{"compound": "Al₃W₂V₄", "space_group": "P-1", "method": "DFT-r2SCAN", "imaginary part of the dielectric constant due to interband transitions at 0.5 eV": 82, "imaginary part of the dielectric constant due to interband transitions at 0.75 eV": 56, "imaginary part of the dielectric constant due to interband transitions at 1 eV": 40, "imaginary part of the dielectric constant due to interband transitions at 1.25 eV": 31, "imaginary part of the dielectric constant due to interband transitions at 1.5 eV": 28, "imaginary part of the dielectric constant due to interband transitions at 2 eV": 24}
{"compound": "SnCu₇", "space_group": "Fm-3m", "method": "DFT-r2SCAN", "PDOS(EF) of copper 3d orbitals per eV per atom of Cu": 0.073, "PDOS(EF) of tin 5s orbitals per eV per atom of Sn": 0.050, "PDOS(EF) of tin 5p orbitals per eV per atom of Sn": 0.36}
{"compound": "Cu₃Se₂O₆Cl₂", "space_group": "P-1", "method": "DFT-r2SCAN", "a-axis electron effective mass [mₑ]": 3.0}
{"compound": "Cu₂LaBaGe₂", "space_group": "P-3m1", "method": "DFT-r2SCAN", "remark": "metallic, and in good metals electrons carry most of the heat", "electron thermal conductivity ke at 300 K (WF law) [W/m·K]": 21, "K/G": 1.90, "longitudinal elastic wave velocity (vl) [km s⁻¹]": 4.15, "vt [km s⁻¹]": 2.31, "average acoustic velocity [km s⁻¹]": 2.57, "θ_Debye [K]": 265, "minimum lattice thermal conductivity [W/m·K]": 0.59}
{"compound": "NbPtB", "space_group": "Cmcm", "method": "DFT-r2SCAN", "calculated E_gap [eV]": 0.00}
{"compound": "Ta2V2Mo3", "space_group": "C2/m", "method": "DFT-r2SCAN", "optical absorption per unit volume of a small spherical particle in water between 400 and 700 nm [μm²/μm³]": 11, "optical absorption per unit volume of a small spherical particle in water between 700 and 1350 nm [μm²/μm³]": 4.0}
{"compound": "Pa₂K₃RbSe₆", "space_group": "C2/m", "method": "r²SCAN+rVV10 shifted to the HSE06 gap", "calculated onset–gap separation (E_onset − E_gap) [eV]": 0.07, "photon energy at which the direct absorption coefficient reaches 10 μm⁻¹ [eV]": 4.30, "direct absorption coefficient at 589 nm [per μm]": 0.00, "ideal solar cell efficiency η (thickness L = 0.5 μm, direct absorption) [%]": 13.1}
{"compound": "Cu₃LaSr", "space_group": "Cmcm", "method": "DFT-r2SCAN", "worst-axis resistivity scaling figure of merit ρ0 × λ [×10⁻¹⁶ Ω m²]": 22.1}
{"compound": "C₁₂H₂₅NO₅", "space_group": "P1", "method": "r²SCAN+rVV10", "DOS effective mass md* of the conduction band [mₑ]": 7.4, "electron effective density of states (Nc) at 300 K [per cm³]": 5e+20, "energy offset of the second conduction band from the first [eV]": 0.54, "hole effective mass mp* [mₑ]": 3.6, "mh* (DOS) [mₑ]": 5.4, "NV (300 K) [per cm³]": 3.1e+20}
{"compound": "La8Ru2Ir3", "space_group": "C2/m", "method": "DFT-r2SCAN", "Ru-site Vzz [×10²¹ V/m²]": -5.62, "electric field gradient asymmetry η at the ruthenium nucleus": 0.02, "Ru quadrupolar coupling constant CQ (absolute value) [MHz]": 62.5, "highest pure quadrupole resonance frequency of ruthenium [MHz]": 18.8}
{"compound": "Ni₄AgSe₈", "space_group": "F-43m", "method": "DFT-r2SCAN", "n(Ag 4d) per atom summed over filled states": 9.7, "DOS-weighted average of E − EF over occupied Ag 4d states [eV]": -4.78, "n(Ni 3d) per atom summed over filled states": 8.6, "DOS-weighted average of E − EF over occupied Ni 3d states [eV]": -2.90, "n(Se 4p) per atom summed over filled states": 4.4, "DOS-weighted average of E − EF over occupied Se 4p states [eV]": -3.75}
{"compound": "Zn₃PdNi₂", "space_group": "P4/mmm", "method": "DFT-r2SCAN", "DOS at EF [per eV per atom]": 0.31}
{"compound": "AgRh₂Mg₈", "space_group": "C2/m", "method": "DFT-r2SCAN", "PDOS(EF) of rhodium 4d orbitals per eV per atom of Rh": 0.29, "PDOS(EF) of silver 4d orbitals per eV per atom of Ag": 0.030}
{"compound": "CaMnRuGe2", "space_group": "I-4m2", "method": "DFT-r2SCAN", "logarithmic volume derivative of the magnetic moment": 0.73, "bulk modulus [GPa]": 95.4}
{"compound": "MnCsP₄O₁₂", "space_group": "P2₁", "method": "r²SCAN+U", "electron effective mass m* [mₑ]": 31.00}
{"compound": "SnInLiCl₄", "space_group": "P2₁/m", "method": "r²SCAN+rVV10", "average volume per atom [Å^3/atom]": 27.6}